compound & case & theory & ε(−1/0) − E_v [eV] & E_c − ε(−1/0) [eV] \\
\hline
orthorhombic ZnAs & Sn_As & r2SCAN with HSE06 band edges & 0.01 & 0.90 \\